At the r2SCAN+rVV10 level, Cs8FeAu8I16Br7 [No. 1] shows a cell volume per atom of 38 A^3/atom.
At the r2SCAN+rVV10 level, the (1 0 1) surface of ScSbO4 [No. 60] shows an E_surf of 1.3 J/m^2.
At the r2SCAN level, Pt4Si [No. 65] shows a shear modulus μ of 70 GPa and a modulus of elasticity of 192 GPa.
At the r2SCAN level, the (0 0 1) surface of ThNbGe [No. 139] shows a H adsorption energy (r2SCAN) of -0.692 eV.
At the r2SCAN+rVV10 level, LaGaTe2 [No. 11] shows a magnetic moment of 0.0 μ_B/atom.
According to r2SCAN, the (1 0 0) surface of CaZn2Al2 [No. 139] has a work function of 4.0 eV.
According to r2SCAN, ZrSb [No. 63] has an elongation of the crystal's equilibrium form of 1.11, a flatness of the crystal's equilibrium form of 1.115, a fractional area of the dominant set of symmetry-equivalent faces on the Wulff polyhedron of 28 %, a Wulff-averaged surface energy of 1.11 J/m^2, a formation energy ΔEf for a 5 nm crystallite of -0.599 eV per atom and a sphericity of the Wulff shape of 0.92.
At the r2SCAN+rVV10 level, LiEu2Zn [P4/mmm] shows a magnetic moment of 0.0 μ_B/atom.
At the HSE06 level, Th2CBr3 [C2/m] shows a theoretical energy band gap of 0.3 eV.
At the r2SCAN level, ZnGaON [Pmc21] shows a bulk modulus K of 160 GPa.
According to HSE06, Cu8TiSn3S12 [No. 1] has a theoretical energy band gap of 1.3 eV.
According to r2SCAN, HfNi2Al5 [No. 139] has a ΔHf of -0.6 eV per atom.
According to r2SCANh, BiIn26N27 [No. 216] has a ΔHf of 0.0 eV per atom.
At the r2SCAN level, LuAgGe [No. 189] shows a ΔHf of -0.6 eV per atom.
At the the study of a defect (r2SCAN+rVV10, against HSE06's band edges) level, N_i in BaBi2O4 [No. 12] shows a defect formation energy for a midgap Fermi level, minimized over the allowed atomic chemical potentials of 3.84 eV and an energy to form the interstitial from its elemental reservoir at a mid-gap Fermi level of 2.81 eV.
According to r2SCAN, Nb2O3 [No. 15] has a ΔHf of -2.5 eV per atom.
According to r2SCAN+rVV10, Ag16Sn7TcSe16S8 [Pm] has a volumetric mass density of 5.63 g/cm^3, a formation energy ΔEcp relative to the most competing phases of 75 meV atom⁻¹, a crystal binding energy relative to isolated atoms of 3.36 eV per atom and a DOS(EF) of 0.00 per eV per atom.
According to r2SCAN, SrIrTeO6 [P312] has a cell volume per atom of 14 A^3/atom.
At the r2SCAN level, the (0 1 0) surface of ScInTe3 [No. 36] shows an E_surf of 0.0 J/m^2.
According to HSE06+MBD-FI (on r2SCAN+rVV10's structures), CrSe2 [No. 164] (scheme: MBD-FI, parts: layers) has a HSE06+MBD-FI exfoliation energy of 26.6 meV Å⁻².
According to LDA, the (1 1 2) surface of W5Si3 [No. 140] has a work function of 4.8 eV.
At the PBEsol level, Sc31ZrAg32 [Im-3m] shows a ΔHf of -0.3 eV per atom.
At the r2SCANh level, Ag8HgZn15B8O32 [No. 82] shows a magnetic moment of 0.0 μ_B/atom.
According to r2SCAN, Rh2CrSn [No. 139] has an elongation of the crystal's equilibrium form of 1, a flatness of the crystal's equilibrium form of 1.01, a Wulff-averaged surface energy of 1.664 J/m^2 and a formation energy ΔEf for a 5 nm crystallite of -0.205 eV per atom.
According to r2SCAN, the (1 0 0) surface of TlHgSe [No. 14] has an E_surf of 0.1 J/m^2.
According to r2SCAN, the (001) surface of Cs3In2Bi2 [Immm] (remark: on (001), O next to Cs, H to Bi and Cs) has a r2SCAN H2O* dissociation barrier of 1.01 eV, a r2SCAN H2O(g) dissociative chemisorption barrier of 0.44 eV and a r2SCAN transition-state energy for H2O dissociation of 0.44 eV.
According to r2SCAN, NaCaSi4 [No. 160] has a magnetic moment of 0.0 μ_B/atom.
At the r2SCAN level, SrCaAl4O8 [No. 44] shows a volumetric mass density of 3.40 g/cm^3, a formation energy ΔEcp relative to the most competing phases of 7 meV atom⁻¹ and a crystal binding energy relative to isolated atoms of 6.24 eV per atom.
According to DD-RSH-CAM with spin-orbit coupling, K2NaAlAs2 [Ibam] has a theoretical DD-RSH-CAM minimum direct gap minus fundamental gap of 0.16 eV.
At the r2SCAN level, the (1 1 0) surface of Ti2ON [No. 123] shows an E_surf of 1.1 J/m^2.
At the r2SCAN level, Nb2MnCo3 [P63/mmc] shows a cell volume per atom of 13 A^3/atom.
According to r2SCAN, against HSE06's band edges, Sb_Se in Sc2Se3 [No. 70] has a donor ionization energy of 0.97 eV, an acceptor ionization energy ΔEA from the valence band edge of 0.73 eV and a depth of the deepest CTL from the closest band edge of 0.73 eV.